Simulation summary

Q: What does PBE+D3(BJ) give for monoclinic Sn₄S₅Se₃ [Cm] (Cm atomic arrangement with 50% mixed pairs)?
A: The energy relative to the Cm ordering with 33% unlike pairs is -4.797 meV per atom.